Calculated properties

formula & symmetry & system & functional & remark & maximum zone-center phonon frequency (no LO-TO splitting) [cm⁻¹] \\
\hline
hexagonal HgO & - & +1.6% uniaxial strain along [0001] & LDA & without LO-TO splitting & 570 \\
ScZn$_{2}$ & #191 & - & r²SCAN & without LO-TO splitting & 225 \\
4H-Ag & P63/mmc & -2% biaxial strain in the (0001) plane & r²SCAN & without LO-TO splitting & 166 \\
AuInAg & #166 & - & MACE-MPA-0 (machine-learned potential) & without LO-TO splitting & 133 \\